First-principles data

We ran EAM (force field) on cubic NiFe in Pm-3m, no. 221 and found that its energy relative to the P42/mmc structure is -3.86 meV/atom.

When cubic PtS in F-43m, no. 216 is calculated with PET-OMat-S (machine-learned potential), the energy relative to the P42/mmc structure is 445.2 meV/atom.

When Ti2VAu in P4/mmm is calculated with DFT-LDA (remark: doubtful: it includes the strain energy of another functional's geometry), the energy relative to the P42/mmc structure is 26.11 meV/atom.